otherwise H-covered Si(001)-2×1, reaction SiH2CH3* → SiH* + CH4(g) (elimination from an adsorbed fragment; the group's CH3 leaves with one of its own H atoms) at the two atoms of one dimer (Si-SiH2CH3 and Si-H), 2.36 nm² cell; RPBE//r2SCAN+rVV10 (remark: not checked against measurements); activation barrier: 2.67 eV; reverse barrier (from the adsorbed products): 1.07 eV
methylated amorphous SiO2 (a model of SiOCH), with 2.8 Si-CH3 and 1.4 OH per nm², reaction C5H9O2* + H2 → tBuCOOH + H* at a full inhibitor layer of pivalic acid (bound by tBuCOOH + OH* → C5H9O2* + H2O; 0.7 per nm²), 1.45 nm² cell; optB88-vdW//r2SCAN+rVV10 (remark: r2SCAN+rVV10 missed its lab check on layers' densities and losses; one patch of a glass that a learned potential made; the slab may have a lower form); activation barrier (from the adsorbed state): 1.83 eV; transition-state energy (relative to the separated reactants): 1.69 eV; reaction energy (from the separated reactants to the adsorbed products): 0.78 eV; reaction energy (from the separated reactants to the separated products): 1.28 eV; desorption energy of the gaseous product: 0.50 eV
β-phase Si3N4 (0001) surface functionalized with NH2 at 6.0 groups/nm² and NH at 6.0 groups/nm², etch step (*N)2(*NH)SiF + H2O(g) → (*N)2SiF(OH)···*NH2 (H2O adding across the Si-N back bond (to *NH); biaxially strained by -4%), 1.38 nm² supercell; rev-vdW-DF2//r2SCAN+rVV10 (remark: r2SCAN+rVV10 missed its lab check on barriers); activation barrier (from the adsorbed state): 1.85 eV; transition-state energy (relative to the separated reactants): 1.42 eV; reverse barrier: 0.73 eV
clean Si0.5Ge0.5(001)-(2×1), coherently strained to the Si lattice constant (−2.0%), reaction BH3(g) → BH2* + H* (dissociative adsorption; BH2 goes to the Si atom and H to the Ge atom) at the two atoms of one dimer (bare Si and bare Ge), surface cell area 2.36 nm²; rev-vdW-DF2//r2SCAN+rVV10 (remark: r2SCAN+rVV10 missed its lab check on barriers; one random arrangement of the alloy); activation barrier (from the adsorbed state): 0.11 eV; transition-state energy (relative to the separated reactants): -1.44 eV; reverse barrier: 0.08 eV